Calculated properties

[GGA-PBEsol] Co2PGe in P-6m2: calculated band gap = 0.0 eV
[PBE0] GaScB2N4 in Cm: calculated band gap = 4.2 eV
[GGA-PBE] MgCdZn2Te4 in Pm: calculated band gap = 1.0 eV
[GGA-PBEsol] MgCuZn2O4 in P3m1: calculated band gap = 0.0 eV
[HSE06@PBE] GaAsP2Se6 in P21: calculated band gap = 1.2 eV
[GGA-PBE] SnGeO4 in P21/c, (100) biaxial strain, ε = -0.75%: calculated band gap = 0.8 eV
[B3LYP] In2PSb in P3m1 (remark: doubtful: the k-mesh, or the interpolation on it, may be too coarse): calculated band gap = 0.5 eV
[GGA-PBE] Hf3ZrO8 in Amm2, [001] axis strained by +1%, remaining dimensions unchanged: calculated band gap = 4.4 eV
[PBE0@PBE] InAlSe2 in Cm, -2% uniaxial strain parallel to [100]: calculated band gap = 2.5 eV
[r2SCAN+rVV10] Pb3Ag3AsP2 in P-6: calculated band gap = 0.0 eV
[GGA-PBEsol] MnAlPb in P4/nmm: calculated band gap = 0.0 eV
[revPBE] BaSrZr2O6 in Imm2, (010) biaxial strain, ε = -3%: calculated band gap = 3.7 eV
[PBE+D3] stannite Cu2CdSnS4, (001) biaxial strain, ε = -2.4%: calculated band gap = 0.0 eV; vs experiment: unstrained Cu2CdSnS4 (tetragonal, I-42m): band gap 1.39 eV
[LDA] AlB5N6 in Cm: calculated band gap = 2.5 eV
[GGA-PBEsol] MgNiO2 in R-3m: calculated band gap = 1.0 eV
[GGA-PBEsol] GeSi2N4 in Pm, (100) biaxial strain, ε = -1%: calculated band gap = 3.8 eV